{"compound": "one Bi atom on free-standing monolayer 1H-MoSe2 with one Mo vacancy", "system": "where it lands, in a periodic sheet of 80 atoms", "method": "HSE06+rVV10 on r2SCAN+rVV10 geometries", "highest filled level relative to the vacuum (on the atom's side) [eV]": -5.17, "lowest empty level relative to the vacuum (on the atom's side) [eV]": -4.33}
{"compound": "monoclinic hafnium oxide", "space_group": "P2₁/c", "system": "substitutional erbium on the hafnium site", "method": "r2SCAN with HSE06 band edges + a polaron self-interaction correction", "remark": "a charge may not be stable; such peaks were too low in GaN; this method missed its lab check on levels", "emission peak if radiative (electron capture at charge 0) [eV]": 3.86}
{"compound": "amorphous SiO₂ after drying, with 1.4 free OH/nm² and exposed, strained Si centers", "system": "C atom (bonded to 3 H and C; one of 3 alike) of intact adsorbed tBuCOOH, adsorbate coverage of 0.69 per nm²", "method": "r2SCAN ΔSCF on r2SCAN+rVV10 geometries", "remark": "its lab check passed, but had no case like this; one small patch, and a learned potential made the glass; the surface is metastable, as it has a lower form; at best metastable, as a reacted form is lower", "core-level C 1s binding energy (from the vacuum level of the adsorbate-free surface, calibrated to one measured line) [eV]": 291.20}
{"compound": "amorphous Si₃N₄ with surface densities of 4.3 NH₂ and 4.3 NH per nm²", "system": "reaction Ru(tmm)(CO)3 → Ru(tmm)(CO)2* + CO (Ru(tmm)(CO)3 = tricarbonyl(trimethylenemethane)ruthenium) at a full inhibitor layer of trichloro(propyl)silane (bound by Si(nPr)Cl3 + H* → SiC3H7Cl2* + HCl; 2.6 per nm²), less one molecule per cell,, supercell area of 1.16 nm²", "method": "rev-vdW-DF2//r2SCAN+rVV10", "remark": "not checked against measurements; its edge-sharing tetrahedra may be unusually reactive; one patch of a glass that a learned potential made; the slab has a lower form", "reaction energy (from the separated reactants to the adsorbed products) [eV]": 1.46, "reaction energy (from the separated reactants to the separated products) [eV]": 1.58}
{"compound": "amorphous phase of In-Ga-Zn-O with 4:2:3 cation stoichiometry", "system": "O atom (bonded to 2 Ga and 1 Zn; 2.87 Å from the defect) at an O vacancy holding one H (charge +1; as H on metal; the missing O was bonded to 2 In and 1 Ga; nearest metals Ga at 1.6 Å, In at 2.1 Å, In at 2.9 Å, In at 3.1 Å and Ga at 3.2 Å)", "method": "HSE06 on r2SCAN geometries", "remark": "such values missed their lab check; a learned potential made the glass", "quadrupole coupling C_Q of ¹⁷O [MHz]": 4.78}
{"compound": "Ge(OH)₃-OSiH₃ + HF₂⁻ reaction (aqueous, Ge-O cleavage, SiGe oxide cluster model)", "system": "3 additional explicit H₂O, etchant at 1 mol L⁻¹, alternative pathway (associative) rather than the lowest found", "method": "r2SCAN-D4/SMD//B3LYP-D4", "remark": "this method missed its lab check; the vibrations don't confirm a saddle", "Gibbs energy barrier at 25 °C (largest rise from the reactants or any minimum reached first) [kJ/mol]": 31.5}
{"compound": "adsorbed CCHCHCHC on Ru(0001) with preadsorbed O at 9.8 atoms/nm²", "system": "A = 1.02 nm²", "method": "rev-vdW-DF2", "remark": "this method missed its lab check on clean surfaces", "formation energy (against CH4(g) and H2(g)) [eV]": 5.48, "change in adsorption energy from the clean surface (positive if weaker) [eV]": 1.68}
{"compound": "the gas-phase silylation ZrF4 + SiH4 → Zr(SiH3)F3 + HF", "method": "PW6B95-D3(BJ)//ωB97X-D3(BJ)", "remark": "not checked against measurements; the saddle lies below the separated products", "activation enthalpy at 298 K (from separated reactants, singlet path) [kJ/mol]": 199.1}
{"compound": "amorphous phase of In-Ga-Zn-O with 1:3:2 cation stoichiometry", "system": "O atom (bonded to 1 In and 2 Ga; 3.35 Å from the defect) at an O vacancy holding one H (charge -1; as H on metal; the missing O was bonded to 2 In and 1 Ga; nearest metals In at 1.4 Å, In at 1.8 Å, Ga at 2.3 Å, Zn at 3.4 Å and Zn at 3.4 Å)", "method": "LAK on r2SCAN geometries", "remark": "such values missed their lab check; a learned potential made the glass; metals trap two of the electrons, and in HSE06 such forms are almost never as stable as charge +1", "quadrupole coupling C_Q of ¹⁷O [MHz]": 4.94}
{"compound": "Cu₂O(100) model of the Cu native oxide, with 5.6 bridging OH sites per nm²", "system": "HfCl4 adsorbed on a full inhibitor layer of acetylacetone (enol) (bound by Hacac + OH* → C5H7O2* + H2O; 2.8 per nm²), supercell area of 1.43 nm²", "method": "r2SCAN+rVV10", "shortest distance from the molecule's Hf to an inhibitor's H [Å]": 3.19, "height of the precursor's Hf above the undisturbed layer's top heavy atom [Å]": 2.7, "net Bader charge of the adsorbed molecule [e]": 0.00}
{"compound": "BaPtSi₃", "space_group": "I4mm", "system": "r2SCAN lattice parameters and atomic positions", "method": "LAK", "ballistic conductance per area (across the (001) plane) [×10¹⁵ S/m²]": 0.342, "ballistic conductance per area (across the (100) plane) [×10¹⁵ S/m²]": 0.484, "ballistic conductance per area (across the (110) plane) [×10¹⁵ S/m²]": 0.480, "ballistic conductance per area (across the (101) plane) [×10¹⁵ S/m²]": 0.472, "ballistic conductance per area (across the (111) plane) [×10¹⁵ S/m²]": 0.472}
{"compound": "single lead adatom on a suspended pristine graphene membrane", "method": "rev-vdW-DF2 on r2SCAN+rVV10 geometries", "remark": "the same calculation in r2SCAN+rVV10 missed its lab check", "binding energy (at its deepest site, against the free atom, positive if bound) [eV]": 0.47, "energy relative to the free atom (at the transition state for passing through) [eV]": 12.12}